(112̄0)-oriented Sr₂YSbO₆ surface (R3̄), 11.7 Å thick
functional: DFT (PBEsol)
electron affinity χ: 3.29 eV

V2CdBr6 (C2/m), sheet, 2 layers
functional: HSE12
remark: not the ground state
electron affinity χ: 3.01 eV

BiSb3S2Te4 (Pm), sheet, 2 layers
functional: rev-vdW-DF2
remark: doubtful
electron affinity χ: 4.56 eV

HfSn₄SSe₉ (Cm), atomically thin sheet, 1 layer thick
functional: rev-vdW-DF2
remark: doubtful
electron affinity χ: 5.64 eV